Simulation summary

Calculations on gaseous TaCl3(OiPr)2⁻ (doublet, anion of: trichlorodiisopropoxotantalum) with ωB97X-D3(BJ) yield a shortest Ta–Cl bond length (central atom to ligand) of 2.376 Å, a largest Ta–Cl separation between centre and ligand of 2.476 Å, a Ta–O interatomic distance (central atom to ligand) of 1.906 Å, a smallest Cl–Ta–Cl valence angle of 91 degrees, a widest Cl–Ta–Cl angle of 175 degrees and a Cl-Ta-O bond angle (min.) of 87 degrees.